Simulation summary

Sr$_{4}$Hf$_{4}$O$_{11}$ in #25 by r2SCAN+D3(BJ)-ATM (remark: doubtful: it includes the strain energy of another functional's geometry) -> enthalpy of formation -3.5 eV/atom
HfZrSe$_{3}$Te in #164, neutral Se monovacancy ($\mathrm{V_{Se}}$) (site 1 of 3), 36-atom supercell, referenced to the pure elements by r2SCAN+D3(BJ)-ATM -> defect formation energy 4.1 eV